At the DFT-HSE06 level, Ir₅Ti (space group Cmmm, No. 65) shows a lowest optical phonon frequency at Γ (imaginary shown as negative) of 106.0 cm-1.
At the r2SCAN+D3(BJ) level, Hf3Te2 (space group I4/mmm) (+4.5% uniaxial strain along [100], other dimensions held) shows a lowest optical phonon frequency at Γ (imaginary shown as negative) of 55.10 cm-1.